Q: What does the RPA on formation and cohesion (on r2SCAN's orbitals) give for ScS in P63/mmc?
A: The formation energy in the random phase approximation is -2.06 eV atom⁻¹ and the RPA atomization energy per atom is 5.39 eV atom⁻¹.
When ScS (NaCl type, Fm-3m) is measured, the formation enthalpy is -413 kJ/mol (298 K).